First-principles data

a stack of MoSe2, WSe2 and MoSe2 (bottom to top) in AbA CaC AcA stacking, sites lettered from the bottom, anions in capitals, strained to a common lattice; optB86b-vdW (remark: not checked against measurements; sensitive to the choice of valence shells); interlayer binding energy (per interface): 25.06 meV/Å²